Simulation summary

monoclinic Ge<sub>3</sub>Si<sub>3</sub>C (Cm, #8), neutral Si vacancy (site 6 of 6), 28-atom supercell | GGA-PBEsol | mean radial displacement of the defect's first coordination shell (positive outward): -0.377 angstrom | maximum change in position of a host atom: 0.664 angstrom
orthorhombic copper tin oxide (CuSn<sub>3</sub>O<sub>4</sub>) (Pmm2, #25), neutral O vacancy (next to 2 Cu and 2 Sn), 32-atom supercell | PBE+D3(BJ) | mean radial displacement of the defect's first coordination shell (positive outward): -0.045 angstrom | maximum change in position of a host atom: 0.143 angstrom
rhombohedral bismuth ruthenium oxide (BiRuO<sub>3</sub>) (R3c, #161), neutral Ru vacancy, 30-atom supercell | GGA-PBEsol | mean radial displacement of the defect's first coordination shell (positive outward): 0.099 angstrom | maximum change in position of a host atom: 0.816 angstrom
PbGe (F-43m), neutral Ge vacancy, 32-atom cell | GGA-PBE | mean radial displacement of the defect's first coordination shell (positive outward): -0.454 angstrom | maximum change in position of a host atom: 0.454 angstrom
rhombohedral scandium bismuth oxide (Sc<sub>3</sub>BiO<sub>6</sub>) (R3, #146), neutral Sc vacancy (site 2 of 3), 40-atom supercell | GGA-PBEsol | mean radial displacement of the defect's first coordination shell (positive outward): 0.214 angstrom | maximum change in position of a host atom: 0.408 angstrom
rhombohedral Al<sub>8</sub>BC<sub>5</sub> (R-3m, #166), neutral C-on-Al antisite (site 3 of 4), 42-atom supercell | GGA-PBEsol | mean radial displacement of the defect's first coordination shell (positive outward): -0.247 angstrom | maximum change in position of a host atom: 0.417 angstrom
orthorhombic In<sub>2</sub>AlP<sub>2</sub>As (Imm2, #44), neutral As vacancy, 30-atom supercell | r²SCAN | mean radial displacement of the defect's first coordination shell (positive outward): -0.104 angstrom | maximum change in position of a host atom: 0.479 angstrom
cubic intermetallic MnFe (Pm-3m, #221), neutral Fe-on-Mn antisite, 32-atom supercell | LDA | mean radial displacement of the defect's first coordination shell (positive outward): -0.003 angstrom | maximum change in position of a host atom: 0.010 angstrom
Li2CdPd (Fm-3m), neutral Pd-on-Cd antisite, 32-atom cell | r²SCAN | mean radial displacement of the defect's first coordination shell (positive outward): -0.124 angstrom | maximum change in position of a host atom: 0.124 angstrom
triclinic In<sub>4</sub>Al<sub>2</sub>As<sub>3</sub>Sb<sub>3</sub> (P1, #1), neutral Al vacancy (next to 3 As and 1 Sb), 24-atom supercell | GGA-PBEsol | mean radial displacement of the defect's first coordination shell (positive outward): -0.280 angstrom | maximum change in position of a host atom: 0.741 angstrom
AlB2-type titanium diboride (P6/mmm, #191), neutral Ti vacancy, 24-atom supercell | r²SCAN | mean radial displacement of the defect's first coordination shell (positive outward): -0.001 angstrom | maximum change in position of a host atom: 0.013 angstrom
tetragonal intermetallic PdPb<sub>2</sub> (I4/mcm, #140), neutral Pd vacancy, 24-atom supercell | r²SCAN | mean radial displacement of the defect's first coordination shell (positive outward): -0.004 angstrom | maximum change in position of a host atom: 0.041 angstrom
WGeSi (I4mm), neutral Ge-on-Si antisite, 27-atom cell | GGA-PBEsol | mean radial displacement of the defect's first coordination shell (positive outward): 0.018 angstrom | maximum change in position of a host atom: 0.023 angstrom
rhombohedral ordered Ge<sub>1.5</sub>Si<sub>1.5</sub>N<sub>4</sub> (R3, #146), neutral Si vacancy, 28-atom supercell | GGA-PBE | mean radial displacement of the defect's first coordination shell (positive outward): 0.160 angstrom | maximum change in position of a host atom: 0.295 angstrom
trigonal TiSnS<sub>3</sub>Se (P3m1, #156), neutral S vacancy (site 2 of 3), 24-atom supercell | PBE+D3(BJ) | mean radial displacement of the defect's first coordination shell (positive outward): 0.261 angstrom | maximum change in position of a host atom: 0.264 angstrom
TiP-type zirconium monoarsenide, neutral Zr vacancy, 32-atom supercell | GGA-PBE | mean radial displacement of the defect's first coordination shell (positive outward): -0.082 angstrom | maximum change in position of a host atom: 0.138 angstrom
GaAl4As4Sb (R3m), neutral Ga-on-Al antisite (site 3 of 4), 40-atom cell | GGA-PBEsol | mean radial displacement of the defect's first coordination shell (positive outward): 0.001 angstrom | maximum change in position of a host atom: 0.006 angstrom
orthorhombic ordered Sn<sub>0.75</sub>Ge<sub>0.25</sub>O<sub>2</sub> (Immm, #71), neutral O vacancy (site 3 of 3), 24-atom supercell | GGA-PBE | mean radial displacement of the defect's first coordination shell (positive outward): -0.073 angstrom | maximum change in position of a host atom: 0.168 angstrom
chalcopyrite-type zinc germanium phosphide, neutral P vacancy, 32-atom supercell | GGA-PBE | mean radial displacement of the defect's first coordination shell (positive outward): 0.056 angstrom | maximum change in position of a host atom: 0.410 angstrom
rhombohedral ordered Hg<sub>0.5</sub>Zn<sub>0.5</sub>Te (R3m, #160), neutral Te vacancy (next to 3 Hg and 1 Zn), biaxial ε<sub>∥</sub> = +2.4% in (0001) ({111} in cubic indices), 28 atoms/cell | GGA-PBEsol | mean radial displacement of the defect's first coordination shell (positive outward): -0.470 angstrom | maximum change in position of a host atom: 0.854 angstrom
GeSi11 (Cm), neutral Si vacancy (site 9 of 11), 36-atom cell | GGA-PBEsol | mean radial displacement of the defect's first coordination shell (positive outward): -0.196 angstrom | maximum change in position of a host atom: 0.228 angstrom
CdZnO2 (P3m1), neutral O vacancy (next to 4 Zn), 32-atom cell | GGA-PBE | mean radial displacement of the defect's first coordination shell (positive outward): -0.040 angstrom | maximum change in position of a host atom: 0.296 angstrom
epsilon-Ti2N (P42/mnm), neutral N vacancy, 24-atom cell | GGA-PBE | mean radial displacement of the defect's first coordination shell (positive outward): 0.030 angstrom | maximum change in position of a host atom: 0.064 angstrom
chalcopyrite zinc tin antimonide, neutral Sn vacancy, 32-atom supercell | GGA-PBEsol | mean radial displacement of the defect's first coordination shell (positive outward): -0.487 angstrom | maximum change in position of a host atom: 0.498 angstrom